First-principles data

r²SCAN gives Al2CuLiS4 [Pc] a high-frequency dielectric constant ε_∞ (r2SCAN) of 4.94.
HSE06 without dispersion (on r²SCAN+U+rVV10's structures) gives Co3Si4O10Cl2 [C2/m] (scheme: MBD-FI, parts: layers) an exfoliation energy (HSE06, no vdW correction) of -3.1 meV/Å^2.
r²SCAN+rVV10 predicts that Hf5Te6 [P-3m1] (remark: the magnetic order is undecided) has a maximum on-site magnetic moment of 0.20 μ_B, a magnetization of 0.05 T, an absolute value of the spin polarization at E_F of 42 % and a min(E_non-FM) − E_FM of 0.3 meV per magnetic atom.
r²SCAN gives the (101) surface plane of CaSrNaSiO4F [Ima2] a specific surface energy of 0.96 J/m^2.
r²SCAN+rVV10 gives SnCdP2 [R3m] a bulk modulus B_0 of 63 GPa.
r²SCAN+rVV10 predicts that the (10-11) surface plane of SnHfN2 [R3m] (remark: may be polar) has a specific surface energy of 0.79 J/m^2.
r²SCAN gives Hg7MoAs7P6 [R3] a bulk modulus B_0 of 19 GPa.
r²SCAN predicts that Hf4Au3K5O12 [P-62m] has a bulk modulus B_0 of 93 GPa.